Computed values

With DFT-PBE, we obtain for AgAl [R-3m] a DOS within ~0.4 eV of E_F of 0.363 states/eV per atom.
Calculations on Co2VTiSi2 [Pmn21] with DFT-PBEsol yield a DOS within ~0.4 eV of E_F of 0.818 states/eV per atom.
Calculations on neutral antisite palladium on the germanium sublattice in NiPdGe [P4/nmm] (24 atoms/cell) with r2SCAN+rVV10 (remark: doubtful) yield a DOS within ~0.4 eV of E_F of 0.434 states/eV per atom.
With DFT (LDA), we obtain for ordered Hf0.2Zr0.6Ti0.2N [Imm2] a DOS within ~0.4 eV of E_F of 0.354 states/eV per atom.
With DFT-PBE, we obtain for Sr5Si2Se [P4/mmm] a DOS within ~0.4 eV of E_F of 0.673 states/eV per atom.
Calculations on SrGa2H2 [P-3m1] with DFT-PBEsol yield a DOS within ~0.4 eV of E_F of 0.061 states/eV per atom.
Calculations on neutral carbon at an interstitial site in Al4NiTi [Amm2] (36 atoms/cell) with DFT-PBEsol yield a DOS within ~0.4 eV of E_F of 0.466 states/eV per atom.
With DFT-PBE, we obtain for Pt2Si3 [P63/mmc] a DOS within ~0.4 eV of E_F of 0.278 states/eV per atom.